First-principles data

Sc$_{4}$TiN$_{5}$ (I4/mmm, tetragonal) / r2SCAN+rVV10 / formation energy -2.20 eV per atom
Ne$_{63}$Li (Fm$\bar{3}$m, cubic) / rev-vdW-DF2 / density 1.39 g/cm³ / energy above competing phases 26 meV/atom
NbZn2Al (P4/mmm) / r²SCAN / shear modulus 93 GPa / Young's modulus 227 GPa
EuMgPd (Pnma, orthorhombic), O at an interstitial site (O$_{i}$) / r²SCAN / binding energy of one added O atom 4.22 eV / volume that one added O atom takes up 7.6 Å³ / change of the cell's net moment with one O atom added -0.56 μB
Sb$_{4}$Te$_{2}$S (R$\bar{3}$m, rhombohedral) / r²SCAN / bulk modulus 20 GPa
ordered RbTe$_{0.5}$S$_{0.5}$ (Pnma, orthorhombic) / r2SCAN+rVV10 / density 3.85 g/cm³ / energy above competing phases 2 meV/atom / cohesive energy 2.89 eV/atom
V$_{3}$Si$_{2}$ (P4/mbm, tetragonal) / PBEsol / formation energy -0.55 eV per atom
TaCuGa2 (I4/mmm), (103) surface / r²SCAN / surface energy 0.75 J/m²